First-principles data

| compound | symmetry | system | functional | remark | result |
|---|---|---|---|---|---|
| a-InGaZnO4 at a low density of 5.24 g/cm³ | - | Zn atom (bonded to 4 O at 1.95 to 2.08 Å), defect-free, quenched sample 7 | r2SCAN with semicore states | such values missed their lab check; a learned potential made the glass | quadrupole coupling C_Q of ⁶⁷Zn 15.6 MHz |
| Ir | Fm-3m | Y_Ir at the (111) CTB | RPBE on r2SCAN geometries | not checked against measurements; the reference site may not be converged | segregation energy (on the site nearest the fault plane, negative if bound) -0.108 eV; segregation energy (on the lowest site near the fault, negative if bound) -0.168 eV |